First-principles data

Formula & Case & Theory & Remark & Result \\
\hline
amorphous ternary oxide containing indium and gallium in a mole ratio of 1 to 1 & O atom (bonded to 3 In and 1 Ga; 2.85 Å from the defect) at interstitial H (charge -1; as H on metal; nearest metals Ga at 1.7 Å, In at 2.0 Å, Ga at 3.3 Å, In at 3.3 Å and In at 3.4 Å) & HSE06 on r2SCAN geometries & such values missed their lab check; a learned potential made the glass; usually not the lowest form at this charge & electric quadrupole coupling constant C_Q of the O-17 nucleus 2.53 MHz \\
niobium-doped 2H-MoS2 (P63/mmc) at a doping level of 3.7×10²⁰ atoms/cm³ (2% Mo-site substitution) & bulk layered compound, periodic impurities in the neutral charge state, lattice vectors from r2SCAN+rVV10 before doping, SOC off & r2SCAN on r2SCAN+rVV10 geometries & the same calculation in HSE06 missed its lab check & rigid-band m*_opt of the dopant-free host at matched hole concentration 0.785 m_e; rigid-band unscreened plasma energy of the pristine host at equal hole density 0.805 eV \\
atomic C adlayer on the Si-terminated ZrSi2(021) surface (c < a < b) & periodic surface cell of 0.92 square nanometres & rev-vdW-DF2 & - & work function at a coverage of 1.1 per nm² 4.84 eV; Δq_Bader per adsorbate (mean, negative for electron gain) at 1.1 nm⁻² -2.25 e; work function at a coverage of 4.4 per nm² 4.61 eV; Δq_Bader per adsorbate (mean, negative for electron gain) at 4.4 nm⁻² -2.29 e \\
solid Al(iPr-guan)3 & P-1 molecular solid, 2 f.u. in each primitive cell, hypothetical packing borrowed from the analogous indium compound & PBE0-D4//rev-vdW-DF2 & the same calculation in rev-vdW-DF2 missed its lab check on differences between like compounds; melting and decomposition are ignored; this method overstates metal-organics' vapor pressures, on average over tenfold & common logarithm of the equilibrium vapor pressure in Pa at 25 °C -3.2; common logarithm of the equilibrium vapor pressure in Pa at 200 °C 4.3; common logarithm of the equilibrium vapor pressure in Pa at 250 °C 5.5; common logarithm of the equilibrium vapor pressure in Pa at 300 °C 6.5; equilibrium sublimation temperature at p = 1 Torr 404 K \\
one Li atom on free-standing monolayer 1H-MoSe2 with one Mo vacancy & where it lands & r2SCAN+rVV10 & this method missed its lab check & atom–sheet distance, measured from the sheet's mid-plane 0.00 Å \\
Ti at the Σ7 (321)[-111] symmetric tilt grain boundary in fcc Cu & one solute atom per 0.96 nm² & r2SCAN meta-GGA & not checked against measurements & surface binding energy of the solute relative to a substitutional site in bulk Cu, negative for binding, for the site inherited from the cleaved boundary 0.14 eV \\
bixbyite indium oxide & carbon-aluminum pair (C_O–Al_In), charge +2, C1 symmetry, local vibrational mode: the 5th highest of 7, mainly a stretch of O-Al & r2SCAN meta-GGA & its lab check passed, but had no case like this; the structure may be metastable in r2SCAN & Δω_harm (¹⁶O → ¹⁸O at an O site 1.77 Å from the defect Al) -29.2 cm-1 \\
gas-phase dissociation Hf(CH2tBu)Cl3 → HfCl3 + CH2tBu & - & B2GP-PLYP-D3(BJ)//ωB97X-D3(BJ) & not checked against measurements & ΔE_diss(0 K) 3.31 eV \\